We ran DFT (r2SCAN) on CaDy3CrMn3B16 (space group Pm) (remark: 4f moments left out) and found that its magnetic moment is 0.00 μB per atom. When Ga2BiSb2 (space group R3m) is calculated with DFT (r2SCAN), the magnetic moment is 0.00 μB per atom. We ran B3LYP on ordered K0.5Na0.5O (space group P6_3/mmc) and found that its magnetic moment is 0.00 μB per atom. We ran r²SCAN+U on Lu2Cu3GaO6 (space group P6_3/mcm) and found that its magnetic moment is 0.00 μB per atom. When K4HgGa12Sb4P6 (space group I-43m) is calculated with DFT (r2SCAN), the magnetic moment is 0.00 μB per atom. We ran DFT (r2SCAN) on Sc4Sb3Se (space group Cmmm) and found that its magnetic moment is 0.00 μB per atom. When Ca2Ga2O5 (space group Pbca) is calculated with hybrid DFT (HSE06), the magnetic moment is 0.00 μB per atom. We ran DFT (r2SCAN) on LiMg2TaN3F (space group Amm2) and found that its magnetic moment is 0.00 μB per atom. We ran DFT (r2SCAN) on BaB6 (space group Pm-3m) and found that its magnetic moment is 0.00 μB per atom. When TlOs3O9 (space group P6/mmm) is calculated with r²SCAN+rVV10, the magnetic moment is 0.00 μB per atom. When CeMo2O8 (space group P-3m1) is calculated with r²SCAN+rVV10, the magnetic moment is 0.00 μB per atom. We ran HSE06+D3 on (SOF3)(BF4) (space group P3m1) and found that its magnetic moment is 0.00 μB per atom. We ran r²SCAN+U on Nd2Cu2O5 (space group Pbam) (remark: 4f moments left out) and found that its magnetic moment is 0.00 μB per atom. We ran DFT (r2SCAN) on ZnGeO3 ilmenite and found that its magnetic moment is 0.00 μB per atom. We ran DFT (r2SCAN) on Co2Be9Al (space group P-4m2) and found that its magnetic moment is 0.00 μB per atom. When LaFe3IrSb12 (space group R-3) is calculated with DFT (r2SCAN), the magnetic moment is 0.00 μB per atom. When LiSi3B6 (space group Cmce) is calculated with DFT (r2SCAN), the magnetic moment is 0.00 μB per atom. We ran r²SCAN+D4 on AgSbTe3 (space group R3m) and found that its magnetic moment is 0.00 μB per atom. When Bi3SbS6 (space group Pc) is calculated with r²SCAN+rVV10, the magnetic moment is 0.00 μB per atom. When CaPb3Dy2Ta2O12 (space group Pc) is calculated with DFT (r2SCAN) (remark: 4f moments left out), the magnetic moment is 0.00 μB per atom. We ran DFT (r2SCAN) on In2GaC (space group P2_1/c) and found that its magnetic moment is 0.00 μB per atom. When Co2Be2B (space group P-3m1) is calculated with DFT (PBEsol), the magnetic moment is 0.00 μB per atom. When Ni3Ge (space group Pmmn) is calculated with DFT (r2SCAN), the magnetic moment is 0.00 μB per atom. When BeGe2Si3As2 (space group P-4m2) is calculated with HSEsol, the magnetic moment is 0.00 μB per atom. We ran DFT (r2SCAN) on BaTi2SnO6 (space group R3m) and found that its magnetic moment is 0.00 μB per atom. We ran DFT (r2SCAN) on CdIr2Se4 (space group P-3m1) and found that its magnetic moment is 0.00 μB per atom. When Sc2MoC2Se (space group P-3m1) is calculated with DFT (r2SCAN), the magnetic moment is 0.00 μB per atom. We ran DFT (r2SCAN) on GdMnNi2Cu2 (space group Imm2) and found that its magnetic moment is 0.43 μB per atom. When MnZrF6 (space group R-3) is calculated with r²SCAN+U+rVV10, the magnetic moment is 0.00 μB per atom. We ran r²SCAN+rVV10 on RuSbAs (space group P2_1/c) and found that its magnetic moment is 0.00 μB per atom. We ran HSE06+D3 on Mg2PtSi (space group P63/mmc) and found that its magnetic moment is 0.00 μB per atom. We ran HSE06+D3 on ordered Ga0.5Al0.5Sb (space group R3m) and found that its magnetic moment is 0.00 μB per atom.